{"formula": "C2TiZr2", "sg": "C2/m, monoclinic", "case": "neutral titanium vacancy defect (Vac_Ti), 30-atom cell", "xc": "r²SCAN", "density of states N(E) averaged over approximately E_F ± 0.4 eV [states/eV per atom]": 0.515}